First-principles data

r2SCAN+rVV10 run on SnSe (space group R-3m), on the lattice of GeSe finished: density of electronic states g(E) within roughly 0.2 eV on either side of the Fermi level = 0.275 states/eV per atom, Fermi velocity averaged over the Fermi surface = 5.930 10⁵ m/s
r2SCAN run on alpha-ThSi2-type LaSi2 (space group I41/amd) finished: density of electronic states g(E) within roughly 0.2 eV on either side of the Fermi level = 0.423 states/eV per atom
PBEsol run on TiSi (space group P4/mmm), on the lattice of TiAl finished: density of electronic states g(E) within roughly 0.2 eV on either side of the Fermi level = 0.554 states/eV per atom, orientationally averaged unscreened plasma frequency = 5.254 eV, ab-plane unscreened plasma frequency = 5.250 eV, bare c-axis plasma frequency ωp,c = 5.262 eV, orientation-averaged ρλ product = 10.44 10⁻¹⁶ Ω m², in-plane ρλ product = 10.53 10⁻¹⁶ Ω m²
AM05 run on Ba3Li2Zn (space group P4/mmm, No. 123) finished: density of electronic states g(E) within roughly 0.2 eV on either side of the Fermi level = 1.026 states/eV per atom
HSE06 run on Mo2IrNiCu2Al2 (space group P-4m2, No. 115) finished: density of electronic states g(E) within roughly 0.2 eV on either side of the Fermi level = 0.653 states/eV per atom
OFR2 run on AgCu2I4 (space group I-4, No. 82) finished: density of electronic states g(E) within roughly 0.2 eV on either side of the Fermi level = 0.762 states/eV per atom
HSE06 run on Hf4C2SbP (space group P-6m2, No. 187) finished: density of electronic states g(E) within roughly 0.2 eV on either side of the Fermi level = 0.380 states/eV per atom
OFR2 run on CsCl-type RhIn, (110)-plane biaxial strain: -0.8% finished: density of electronic states g(E) within roughly 0.2 eV on either side of the Fermi level = 0.594 states/eV per atom, Fermi velocity averaged over the Fermi surface = 4.059 10⁵ m/s, energy difference ΔE with respect to the unstrained lattice = 2.687 meV/atom, average in-plane stress (σxx + σyy)/2 (tensile > 0) = -2.152 GPa
r2SCAN run on LiAg (space group R-3m, No. 166) finished: density of electronic states g(E) within roughly 0.2 eV on either side of the Fermi level = 0.311 states/eV per atom, Fermi velocity averaged over the Fermi surface = 10.84 10⁵ m/s, orientationally averaged unscreened plasma frequency = 8.008 eV, ab-plane unscreened plasma frequency = 8.490 eV, bare c-axis plasma frequency ωp,c = 6.946 eV, orientation-averaged ρλ product = 8.962 10⁻¹⁶ Ω m²
HSE06 run on In3Al2NSb4 (space group R3m, No. 160) finished: density of electronic states g(E) within roughly 0.2 eV on either side of the Fermi level = 0.098 states/eV per atom
r2SCAN run on FeNi3Al4 (space group P4/mmm, No. 123), (100)-plane biaxial strain: -1.2% finished: density of electronic states g(E) within roughly 0.2 eV on either side of the Fermi level = 0.566 states/eV per atom, energy difference ΔE with respect to the unstrained lattice = 2.298 meV/atom, average in-plane stress (σxx + σyy)/2 (tensile > 0) = -2.495 GPa
LDA run on Sc2RhPd (space group Fm-3m, No. 225) finished: density of electronic states g(E) within roughly 0.2 eV on either side of the Fermi level = 0.554 states/eV per atom, Fermi velocity averaged over the Fermi surface = 5.937 10⁵ m/s
WC run on TiAu4 (space group I4/m, No. 87), -0.75% [100] uniaxial strain finished: density of electronic states g(E) within roughly 0.2 eV on either side of the Fermi level = 0.709 states/eV per atom
LDA run on ZnY2Sc (space group P4/mmm) finished: density of electronic states g(E) within roughly 0.2 eV on either side of the Fermi level = 1.444 states/eV per atom, Fermi velocity averaged over the Fermi surface = 2.078 10⁵ m/s
TASK run on SrIn4 (space group I4/mmm, No. 139) finished: density of electronic states g(E) within roughly 0.2 eV on either side of the Fermi level = 0.195 states/eV per atom
PBEsol run on Mg2In (space group Pmmn) finished: density of electronic states g(E) within roughly 0.2 eV on either side of the Fermi level = 0.368 states/eV per atom, orientationally averaged unscreened plasma frequency = 6.681 eV, orientation-averaged ρλ product = 12.78 10⁻¹⁶ Ω m²